Calculated properties

GaInAsSb in C2/m / PET-OMAD-S (machine-learned potential) / volume 22.5 Å³ per atom